formula & theory & remark & defect segregation energy, E$_{seg}$, from the Al$_{3}$Sc bulk to the boundary (negative for attraction) [eV] \\
\hline
diffusion of the pair of substitutional Mg and a vacancy on Al sites along the Σ5 (310)[001] symmetric tilt grain boundary in L12 Al3Sc & DFT-r2SCAN & not checked against measurements & -1.38 \\